DFT results

- K3Ta2NbO9 [P4/mmm, no. 123], neutral antisite Nb on the Ta sublattice, 30-atom supercell: PBEsol avg. 1NN radial relaxation around the defect (+ outward, − inward) -0.002 angstrom, largest displacement of a host atom 0.006 angstrom
- C [C2/m], neutral C vacancy (site 2 of 2), 36-atom cell: rev-vdW-DF2 avg. 1NN radial relaxation around the defect (+ outward, − inward) 0.048 angstrom, largest displacement of a host atom 0.077 angstrom
- cubic rhenium(VI) oxide [Pm-3m, no. 221], neutral Re vacancy, 32-atom supercell: PBEsol avg. 1NN radial relaxation around the defect (+ outward, − inward) 0.100 angstrom, largest displacement of a host atom 0.100 angstrom
- TaWS2Se2 [P3m1], neutral Ta-on-W antisite, 24-atom cell: r2SCAN+D3(BJ) avg. 1NN radial relaxation around the defect (+ outward, − inward) 0.025 angstrom, largest displacement of a host atom 0.033 angstrom